Calculated properties

Task: estimate the DFT-LDA result for the (100) facet of tetragonal ordered Hf<sub>0.5</sub>Ti<sub>0.5</sub>O<sub>2</sub> in I-4m2, no. 119 (5.8 Å film).
Answer: E<sub>vac</sub> − E<sub>VBM</sub> 6.79 eV